| crystal | case | functional | remark | ¹¹⁵In quadrupolar coupling constant C_Q [MHz] |
|---|---|---|---|---|
| amorphous In-Ga-Zn oxide (In:Ga:Zn = 10:1:1) | In atom (bonded to 6 O; to 5 O without the defect; 3.88 Å from the defect) at an O vacancy (charge 0; the missing O was bonded to 3 In; nearest metals In at 1.9 Å, In at 2.0 Å, In at 2.3 Å, In at 3.5 Å and In at 3.8 Å) | HSE06 on r²SCAN geometries | such values missed their lab check, which had only other elements; a learned potential made the glass; it may ionize in a larger cell | -134 |